At the RPBE//rev-vdW-DF2 level, the reaction Ru(EtCp)(dmpd)(g) + 28 O3(g) → Ru(s) + 14 CO2(g) + 10 H2(g) + 28 O2(g) (dmpd: 2,4-dimethylpentadienyl) (remark: this method missed its lab check, putting depositions too far uphill) shows an electronic reaction energy of -95.42 eV, a reaction free energy with each gas at 1 bar (200 °C) of -111.61 eV, a reaction free energy with each gas at 1 bar (300 °C) of -114.71 eV and a reaction free energy with each gas at 1 bar (400 °C) of -117.78 eV.

According to RPBE//rev-vdW-DF2, Al(acac)(CH3)2 adsorbed on Al/Rh-terminated RhAl(110) (acac: acetylacetonate) (remark: the same calculation in rev-vdW-DF2 missed its lab check) has an adsorption energy (negative if bound) of 0.82 eV and a formation energy (against Al(s), CH4(g), H2O(g) and H2(g)) of 6.62 eV.

According to rev-vdW-DF2//r2SCAN+rVV10, the reaction SiMe3(OMe) → SiMe3* + OMe* (SiMe3(OMe) = methoxytrimethylsilane) on clean Mo(110) surface (slab cell with a surface area of 1.12 nm²) (remark: r2SCAN+rVV10 missed its lab check on barriers) has an activation barrier (from the adsorbed state) of 0.42 eV and a transition-state energy (relative to the separated reactants) of -0.43 eV.

According to ωB97M-V//r2SCAN+rVV10, the reaction Cl* + H* → HCl(g) (recombinative desorption) with one atom from each of two neighbouring top atoms that aren't dimerised (SiH-Cl and SiH-H) on otherwise H-covered Si(001)-2×1 (2.36 nm² cell) (remark: r2SCAN+rVV10 missed its lab check on barriers; a lower path may exist) has an activation barrier of 2.37 eV and a reverse barrier (from the adsorbed products) of 1.50 eV.

According to r2SCAN ΔSCF on r2SCAN+rVV10 geometries, a surface Zr atom (bonded to 5 O and 2 F; 1.4 Å below the surface's top heavy atom; one of 4 alike) of fluorinated monoclinic ZrO2(001), with 7.5 bridging F per nm² (remark: its lab check passed, but had no case like this; less sure for a transition metal in a compound) has a core-level Zr 3d5/2 binding-energy shift (relative to the substrate's own line) of 0.33 eV, an initial-state part of the Zr 3d5/2 shift (relative to the substrate's own line) of 0.04 eV and a final-state (screening) part of the Zr 3d5/2 shift (relative to the substrate's own line) of 0.29 eV.

At the PBE0-D3(BJ)/SMD//B3LYP-D4 level, the aqueous cleavage of the Si-O bond of Si(CH2NH2)(OH)2-OSiH3 (a cluster model of a low-k film or a silane's monolayer) by HF2⁻ (3 added explicit waters, c(etchant) = 1 mol/L, along the associative path) (remark: this method missed its lab check; the change with temperature is unreliable) shows a log10 of the Eyring rate per bond in s⁻¹ (80 °C, 1 mol/L of etchant) of 6.0.

At the PBE0-D3(BJ)//ωB97X-D3(BJ) level, the electron-induced dipolar dissociation of gaseous YCl₃(NH₃) into Cl⁻ and YCl₂(NH₃)⁺ (remark: not checked against measurements) shows a thermochemical threshold energy at 0 K of 7.67 eV.

According to scalar-relativistic MP2, a two-atom system of uncharged Pd and Bi in free space (energies in the center-of-mass system, collision at zero impact parameter, lowest state found) (remark: not checked against measurements; lacks spin-orbit coupling, which matters here) has a distance of closest approach (at 1 eV) of 2.000 Å, a distance of closest approach (at 3 eV) of 1.905 Å, a distance of closest approach (at 10 eV) of 1.741 Å, a distance of closest approach (at 30 eV) of 1.535 Å and a distance of closest approach (at 100 eV) of 1.273 Å.

According to LDA, the Ruddlesden-Popper form of Ca₂TiO₄ ((001) thin film, +2% in-plane biaxial strain, P42/ncm, ideal Ruddlesden-Popper setting with a ≤ b) (remark: the same calculation in r2SCAN+rVV10 missed its lab check; r2SCAN+rVV10 missed a lab check of how strain shifts anatase's soft mode) has a soft-mode frequency along a of 88 cm-1, a soft-mode frequency along b of 88 cm-1, a soft-mode frequency along c of 191 cm-1, a soft-mode share of the ionic permittivity along a of 0.20, a soft-mode share of the ionic permittivity along b of 0.20 and a soft-mode share of the ionic permittivity along c of 0.15.

According to rev-vdW-DF2, an adsorbed layer of SiH on Si-terminated NiSi₂(111) (lateral cell area: 1.15 nm²) has a work function (0.9 per nm²) of 4.72 eV, a mean Bader charge per adsorbate (0.9 per nm²) of 0.03 e, a work function (5.2 per nm²) of 4.61 eV, a mean Bader charge per adsorbate (5.2 per nm²) of 0.06 e, a work function (9.5 per nm²) of 4.32 eV and a mean Bader charge per adsorbate (9.5 per nm²) of 0.06 e.

At the scalar-relativistic Hartree-Fock level, an isolated pair of neutral Ar and Te atoms (lowest electronic state found, classical scattering by the repulsive part of the potential, by centre-of-mass energy) (remark: not checked against measurements) shows a momentum-transfer cross section (at 100 eV) of 4.87 Å², a momentum-transfer cross section (at 300 eV) of 2.86 Å², a momentum-transfer cross section (at 1000 eV) of 1.43 Å² and a momentum-transfer cross section (at 3000 eV) of 0.691 Å².

According to r2SCAN+rVV10, antipolar orthorhombic (Pbca) ZrO2 with Al on 3.12% of the cation sites and F on 1.56% of the anion sites (stress-free, one quasi-random Zr31AlO63F cell) (remark: not checked against measurements) has an energy relative to the polar Pca21 phase of -2.0 meV per formula unit.

At the HSE06-D3(BJ)//r2SCAN+rVV10 level, the reaction Al* + H(Me2amd)(g) → Al(Me2amd)* + H* (on O) (Me2amd = N,N'-dimethylacetamidinate) at a top Al atom (originally bonded to 3 O) on bare amorphous Al2O3 (1.11 nm² cell) (remark: not checked against measurements; one patch of a glass that a learned potential made) shows a reaction energy of the ligand's uptake of -2.73 eV.

According to LAK on r2SCAN geometries, heavily doped InGaZnO₄ (R3m) in which 1.4×10²¹ hafnium atoms per cm³ replace 11.1% of the indium atoms (Ga and Zn on separate crystal planes, periodically arranged neutral dopants, cell fixed to the undoped r2SCAN one, site point group m, spin-orbit interaction omitted) (remark: not checked against measurements; another form is close in energy, and other methods may prefer it) has a shift of the valence band edge on doping (aligned at the host's cores) of 0.013 eV, a spectral weight kept by the valence band edge of 99 %, a share of the valence band edge on Hf of 0.0 %, a shift of the conduction band edge on doping (aligned at the host's cores) of 0.054 eV, a spectral weight kept by the conduction band edge of 99 % and a share of the conduction band edge on Hf of 1.2 %.

At the r2SCAN level, an In atom (with a share of the trapped electrons; neighbours O at 2.07, 2.10 and 2.30 Å; nearest metal In at 2.78 Å; 3.05 Å from the defect) at an O vacancy holding one H (charge -1; as H on metal; the missing O was bonded to 3 In and 1 Zn; nearest metals Zn at 1.9 Å, In at 2.2 Å, In at 2.6 Å, In at 3.1 Å and Zn at 3.7 Å) in a-In–Ga–Zn–O with cation ratio In:Ga:Zn = 1:1:2 (remark: a learned potential made the glass; metals trap two of the electrons, and in HSE06 such forms are almost never as stable as charge +1; includes a lasting rearrangement of the glass) shows a gain of s electrons in the atom's sphere (relative to the same atom without the defect) of 0.20.

According to r2SCAN+rVV10, polar orthorhombic (Pca21) HfO₂ with Ga on 18.8% of the cation sites and compensating vacancies on 4.69% of the O sites (fully relaxed Hf₂₆Ga₆O₆₁ supercell, one special quasi-random structure) has a mean Born effective charge of Ga of 3.38 e, a mean Born effective charge of Hf of 5.10 e and a mean Born effective charge of O of -2.50 e.

At the rev-vdW-DF2//r2SCAN+rVV10 level, the reaction O-[C4H12NSi]* + Ta(NMe2)5 → O-Ta(NMe2)4* + [C4H12NSi]NMe2 (Ta(NMe2)5 = pentakis(dimethylamido)tantalum) at a full inhibitor layer of bis(dimethylamino)dimethylsilane (bound by SiMe2(NMe2)2 + H* → SiC4H12N* + C2H7N; 0.7 per nm²) on methylated a-SiO₂ representing SiOCH, with surface densities of 2.8 nm⁻² for Si-CH₃ and 1.4 nm⁻² for OH (slab cell with a surface area of 1.45 nm²) (remark: not checked against measurements; a higher saddle may lie on the way; from a constrained structure, not a true saddle; one patch of a glass that a learned potential made; the slab may have a lower form) shows a transition-state energy (relative to the separated reactants) of 2.38 eV and an activation barrier (from the adsorbed state) of 3.04 eV.

At the optB88-vdW//rev-vdW-DF2 level, cleavage of CH₂CHC* into CH₂* and CHC* on PtSi(011) terminated by Si (axis convention b < a < c) (remark: the same calculation in rev-vdW-DF2 missed its lab check) shows an activation barrier from the adsorbed reactant of 1.42 eV.

At the ωB97M-V//ωB97X-D3(BJ) level, the gas-phase dissociation Cu(OMe)2⁺ → Cu(OMe)⁺ + OCH3 (remark: not checked against measurements; a ground state's spin is unsure) shows a dissociation energy at 0 K of 2.04 eV.

At the PBEsol (partly with r2SCAN force constants) + T-matrix and Boltzmann transport level, a F interstitial defect in cubic diamond (C) (charge state q = 0, spin S = 1/2, defect density 1×10²⁰ cm⁻³) (remark: the same calculation in r2SCAN missed its lab check; leaves out scattering by the defect's spin or reorientation; from a small supercell, whose images affect the defect strongly; rough, as an atom is too loosely held to be harmonic) shows a mean phonon-defect scattering rate (4 THz) of 0.90 ns⁻¹, a mean phonon-defect scattering rate (6 THz) of 5.4 ns⁻¹, a mean phonon-defect scattering rate (8 THz) of 150 ns⁻¹, a mean phonon-defect scattering rate (12 THz) of 17 ns⁻¹, a mean phonon-defect scattering rate (16 THz) of 70 ns⁻¹ and a mean phonon-defect scattering rate (24 THz) of 96 ns⁻¹.

According to r2SCAN+rVV10//rev-vdW-DF2, cyclo[CH2CH2CH2CH2CH] adsorbed on Mo/N-terminated β-Mo2N(001) (remark: the same calculation in rev-vdW-DF2 missed its lab check) has a formation energy (against CH4(g) and H2(g)) of 3.40 eV.

At the RPBE level, a single Ru adatom on one layer of pseudomorphic Ti on Ta(110) (remark: the same calculation in r2SCAN+rVV10 missed its lab check on metal adatoms; the added element's arrangement is assumed) shows an adsorption energy from the free atom (negative if bound) of -6.106 eV.

According to PBE0-D3(BJ), the gas-phase reaction SiMe3(Me-amd) → SiMe3 + Me-amd (Me-amd: N,N'-dimethylacetamidinato) (remark: not checked against measurements) has a bond dissociation enthalpy at 298 K of 377.1 kJ/mol and a reaction entropy at 298 K and 1 bar of 192 J/(mol K).

According to LAK on r2SCAN geometries, an In atom (with a share of the trapped electrons; neighbours O at 2.10, 2.17, 2.40 and 2.64 Å; nearest metal In at 3.02 Å; 4.35 Å from the defect) at interstitial H (charge -1; as a hydroxyl; nearest metals Ga at 2.4 Å, Ga at 2.4 Å, Ga at 2.6 Å, In at 2.9 Å and In at 3.1 Å) in amorphous ternary oxide containing indium and gallium in a mole ratio of 1 to 1 (remark: such values missed their lab check, which had only other elements; a learned potential made the glass; it may ionize in a larger cell; metals trap two of the electrons, and in HSE06 such forms are almost never as stable as charge +1; includes a lasting rearrangement of the glass) has a quadrupole coupling C_Q of ¹¹⁵In of 287 MHz and a field-gradient asymmetry η of 0.51.